Task: estimate the DFT-r2SCAN result for CrPd2 (space group Pnma).
Answer: bare plasma frequency ω<sub>pl</sub> 2.95 eV, root-mean-square Fermi velocity 2.19 ×10⁵ m/s, electrical resistivity times electron MFP 14.3 ×10⁻¹⁶ Ω m², lowest free-carrier plasma energy 2.53 eV, largest principal plasma frequency 3.18 eV and ρ<sub>0λ</sub> along the best axis 12.7 ×10⁻¹⁶ Ω m²

Task: estimate the DFT-r2SCAN result for Y4Zn5Si6 (space group Cmc21).
Answer: bare plasma frequency ω<sub>pl</sub> 1.29 eV, root-mean-square Fermi velocity 3.75 ×10⁵ m/s, electrical resistivity times electron MFP 122 ×10⁻¹⁶ Ω m², lowest free-carrier plasma energy 0.90 eV, largest principal plasma frequency 1.53 eV and ρ<sub>0λ</sub> along the best axis 90.3 ×10⁻¹⁶ Ω m²

Task: estimate the DFT-r2SCAN result for Au<sub>4</sub>InY (space group P4/mmm).
Answer: bare plasma frequency ω<sub>pl</sub> 5.87 eV, root-mean-square Fermi velocity 8.43 ×10⁵ m/s, electrical resistivity times electron MFP 12.9 ×10⁻¹⁶ Ω m², lowest free-carrier plasma energy 5.35 eV, largest principal plasma frequency 6.11 eV and ρ<sub>0λ</sub> along the best axis 12.5 ×10⁻¹⁶ Ω m²

Q: What does DFT-r2SCAN give for Mg<sub>2</sub>Pd<sub>2</sub>RhZn<sub>5</sub> (space group P4/mbm)?
A: The bare plasma frequency ω<sub>pl</sub> is 4.77 eV, the root-mean-square Fermi velocity is 6.51 ×10⁵ m/s, the electrical resistivity times electron MFP is 14.9 ×10⁻¹⁶ Ω m², the lowest free-carrier plasma energy is 4.17 eV, the largest principal plasma frequency is 5.80 eV and the ρ<sub>0λ</sub> along the best axis is 11.1 ×10⁻¹⁶ Ω m².

Task: estimate the r²SCAN+rVV10 result for Au<sub>2</sub>BiCa<sub>2</sub>Sb (space group Pm).
Answer: bare plasma frequency ω<sub>pl</sub> 0.79 eV, root-mean-square Fermi velocity 3.81 ×10⁵ m/s, electrical resistivity times electron MFP 322 ×10⁻¹⁶ Ω m², lowest free-carrier plasma energy 0.76 eV, largest principal plasma frequency 0.84 eV and ρ<sub>0λ</sub> along the best axis 285 ×10⁻¹⁶ Ω m²

Q: What does DFT-r2SCAN give for Au<sub>2</sub>Pd<sub>3</sub>Zr (space group Cmmm)?
A: The bare plasma frequency ω<sub>pl</sub> is 4.28 eV, the root-mean-square Fermi velocity is 6.11 ×10⁵ m/s, the electrical resistivity times electron MFP is 17.5 ×10⁻¹⁶ Ω m², the lowest free-carrier plasma energy is 2.92 eV, the largest principal plasma frequency is 5.11 eV and the ρ<sub>0λ</sub> along the best axis is 12.2 ×10⁻¹⁶ Ω m².

Q: What does DFT-r2SCAN give for Ba3Al4 (space group Immm)?
A: The bare plasma frequency ω<sub>pl</sub> is 1.87 eV, the root-mean-square Fermi velocity is 2.55 ×10⁵ m/s, the electrical resistivity times electron MFP is 38.6 ×10⁻¹⁶ Ω m², the lowest free-carrier plasma energy is 1.02 eV, the largest principal plasma frequency is 2.57 eV and the ρ<sub>0λ</sub> along the best axis is 21.4 ×10⁻¹⁶ Ω m².

Task: estimate the DFT-r2SCAN result for Sc3Zr2 (space group C2/m).
Answer: bare plasma frequency ω<sub>pl</sub> 2.18 eV, root-mean-square Fermi velocity 2.36 ×10⁵ m/s, electrical resistivity times electron MFP 26.2 ×10⁻¹⁶ Ω m², lowest free-carrier plasma energy 1.69 eV, largest principal plasma frequency 2.79 eV and ρ<sub>0λ</sub> along the best axis 17.2 ×10⁻¹⁶ Ω m²

Q: What does DFT-r2SCAN give for YMg2Pd9 (space group R-3m)?
A: The bare plasma frequency ω<sub>pl</sub> is 3.76 eV, the root-mean-square Fermi velocity is 3.46 ×10⁵ m/s, the electrical resistivity times electron MFP is 13.8 ×10⁻¹⁶ Ω m², the lowest free-carrier plasma energy is 3.07 eV, the largest principal plasma frequency is 4.07 eV and the ρ<sub>0λ</sub> along the best axis is 12.6 ×10⁻¹⁶ Ω m².

Q: What does DFT-r2SCAN give for Ga<sub>3</sub>Ni<sub>2</sub> (space group P-3m1)?
A: The bare plasma frequency ω<sub>pl</sub> is 5.54 eV, the root-mean-square Fermi velocity is 7.76 ×10⁵ m/s, the electrical resistivity times electron MFP is 13.4 ×10⁻¹⁶ Ω m², the lowest free-carrier plasma energy is 4.60 eV, the largest principal plasma frequency is 5.95 eV and the ρ<sub>0λ</sub> along the best axis is 11.7 ×10⁻¹⁶ Ω m².

Q: What does DFT-r2SCAN give for Ni<sub>2</sub>Si<sub>4</sub>Y<sub>3</sub> (space group C2/m)?
A: The bare plasma frequency ω<sub>pl</sub> is 3.12 eV, the root-mean-square Fermi velocity is 3.66 ×10⁵ m/s, the electrical resistivity times electron MFP is 19.9 ×10⁻¹⁶ Ω m², the lowest free-carrier plasma energy is 2.37 eV, the largest principal plasma frequency is 3.47 eV and the ρ<sub>0λ</sub> along the best axis is 16.9 ×10⁻¹⁶ Ω m².

Q: What does DFT-r2SCAN give for C<sub>2</sub>SSbV<sub>4</sub> (space group P-6m2)?
A: The bare plasma frequency ω<sub>pl</sub> is 2.84 eV, the root-mean-square Fermi velocity is 2.47 ×10⁵ m/s, the electrical resistivity times electron MFP is 17.0 ×10⁻¹⁶ Ω m², the lowest free-carrier plasma energy is 2.03 eV, the largest principal plasma frequency is 3.17 eV and the ρ<sub>0λ</sub> along the best axis is 13.9 ×10⁻¹⁶ Ω m².

Q: What does r²SCAN+rVV10 give for BaInBi3 (space group Pmn21)?
A: The bare plasma frequency ω<sub>pl</sub> is 3.24 eV, the root-mean-square Fermi velocity is 5.56 ×10⁵ m/s, the electrical resistivity times electron MFP is 27.6 ×10⁻¹⁶ Ω m², the lowest free-carrier plasma energy is 2.78 eV, the largest principal plasma frequency is 3.46 eV and the ρ<sub>0λ</sub> along the best axis is 23.5 ×10⁻¹⁶ Ω m².

Task: estimate the DFT-r2SCAN result for CaCuSn<sub>3</sub> (space group Cmmm).
Answer: bare plasma frequency ω<sub>pl</sub> 4.35 eV, root-mean-square Fermi velocity 7.71 ×10⁵ m/s, electrical resistivity times electron MFP 21.5 ×10⁻¹⁶ Ω m², lowest free-carrier plasma energy 2.37 eV, largest principal plasma frequency 5.06 eV and ρ<sub>0λ</sub> along the best axis 16.2 ×10⁻¹⁶ Ω m²

Task: estimate the DFT-r2SCAN result for Ag<sub>14</sub>GeMg (space group Amm2).
Answer: bare plasma frequency ω<sub>pl</sub> 5.70 eV, root-mean-square Fermi velocity 8.59 ×10⁵ m/s, electrical resistivity times electron MFP 14.3 ×10⁻¹⁶ Ω m², lowest free-carrier plasma energy 5.50 eV, largest principal plasma frequency 5.85 eV and ρ<sub>0λ</sub> along the best axis 13.6 ×10⁻¹⁶ Ω m²

Task: estimate the DFT-r2SCAN result for Fe<sub>3</sub>GaSn<sub>2</sub> (space group P6/mmm).
Answer: bare plasma frequency ω<sub>pl</sub> 2.52 eV, root-mean-square Fermi velocity 3.65 ×10⁵ m/s, electrical resistivity times electron MFP 29.3 ×10⁻¹⁶ Ω m², lowest free-carrier plasma energy 1.88 eV, largest principal plasma frequency 2.79 eV and ρ<sub>0λ</sub> along the best axis 22.9 ×10⁻¹⁶ Ω m²